Computed values

rev-vdW-DF2 predicts that COOH adsorbed on the MeCp-precovered Rh(211) surface (1.7 MeCp/nm²) (1.78 nm² surface supercell) (remark: the layer has a lower arrangement that the search missed) has a shortest bond from adsorbate O to surface Rh of 2.15 Å, a shortest bond from adsorbate C to surface Rh of 1.96 Å, a longest O-C bond length within the adsorbate of 1.35 Å and a O-H bond length within the adsorbate of 0.98 Å.